Task: estimate the hybrid DFT (HSE06) result for Re$_{Al}$ in aluminium nitride (net spin moment: 5 μB for charge -1, 4 μB for charge -2, metastable defect configuration for charge -2) (remark: such energies were too low in their lab check).
Answer: optical ionization energy (vertical) for electron detrapping from charge -2 1.27 eV and vertical PL energy, valence band hole captured by the defect at q = -2 4.32 eV

Task: estimate the DFT (r2SCAN) result for the V$_{Ga}$-Ca$_{Ga}$ associate in monoclinic gallium sesquioxide (first Ga site 4-coordinate by O, mean 1.84 Å, second Ga site 6-coordinate by O, mean 2.00 Å, spin-only moments 1 μB (charge +1) and 2 μB (charge 0)) (remark: the same atoms are lower as another defect; the spin is unsure; may be a broken-symmetry spin state; the host also self-traps holes; such energies were too low in their lab check).
Answer: Franck-Condon photoionization energy for hole release from charge +1 1.25 eV

Task: estimate the DFT (r2SCAN) result for S$_{O}$ in ordered Hf$_{0.5}$Zr$_{0.5}$O$_{2}$ (Pc) (at an O site coordinated by 2 Hf and 1 Zr (mean distance 2.11 Å), magnetic moment 0 μB in charge state +2 and 1 μB in charge state +1, metastable configuration in charge state +1) (remark: one charge is never the lowest (negative U); the host also self-traps holes; such energies were too low in their lab check).
Answer: Franck-Condon photoionization energy for hole release from charge +2 4.18 eV

Task: estimate the DD-r²SCAN result for Ca$_{Y}$ in cubic yttrium sesquioxide (Y site with O coordination number 6 and average bond distance 2.28 Å, supercell moment 1 μB for charge 0, 0 μB for charge -1) (remark: the same atoms are lower as another defect; the host also self-traps holes; such values missed their lab check).
Answer: Franck-Condon photoionization energy for hole release from charge 0 2.75 eV